Simulation summary

* monoclinic Ba₂O₄Ti, Lu dopant on a Ti site (LuTi), on 1 of 4 sublattice sites: r2SCAN unit-cell parameter a 6.199 Å, lattice parameter b 7.762 Å, c lattice constant 12.02 Å, mean dopant-site bond length (CN = 4) 2.061 Å, volume change per atom 3.204 %
* Rh2PtSn (P4/mmm), neutral Rh-on-Sn antisite, 32-atom cell: r²SCAN+SOC density of states N(E) averaged over approximately E_F ± 0.4 eV 0.895 states/eV per atom
* Ca₆OSn₂ (#225), (1 1 1) surface plane, 22.5-Å-thick slab: r2SCAN average distance from each atom to its closest neighbor 2.637 Å, height difference between the highest and lowest nuclei in the film 19.82 Å, closest atom–atom distance 2.400 Å
* Ge₂MoSi₄Ta₂ (#5), (0 0 1) surface plane, 13.2-Å-thick slab: HSE06 density of states N(E) averaged over approximately E_F ± 0.2 eV 0.461 states/eV per atom
* SnTa₃V₄ (#123), neutral missing Ta atom (Va_Ta) (site 3 of 3), 32-atom supercell: MS-B86bl density of states N(E) averaged over approximately E_F ± 0.4 eV 1.174 states/eV per atom
* K2NiF4-type O₄Sr₂V, Gd dopant on a vanadium site (Gd_V), on 1 of 5 sublattice sites: PBEsol unit-cell parameter a 3.881 Å, c lattice constant 12.58 Å, mean dopant-site bond length (CN = 6) 2.170 Å, volume change per atom 5.692 %
* MoNbSSe₃ (#25): LDA density of states N(E) averaged over approximately E_F ± 0.4 eV 0.516 states/eV per atom
* copper(I) tetracyanoborate (P-43m), Zn substitutional on B, sublattice concentration 1/4: r2SCAN unit-cell parameter a 5.506 Å, mean dopant-site bond length (CN = 4) 1.980 Å, volume change per atom 6.800 %